Task: estimate the PBEsol on r2SCAN+rVV10 geometries result for an isolated TiO2(110) slab of 12 cation layers cleaved from bulk anatase (I41/amd) (double-sided H2O adsorption, 3 per side per 25 Å² cell) (remark: not checked against measurements; these methods wrongly put other TiO2 phases below rutile).
Answer: E − E(bulk P42/mnm rutile + free H2O) at 0 K -277.4 meV per cation and energy of the parent bulk crystal relative to bulk rutile (P42/mnm) -63.4 meV per cation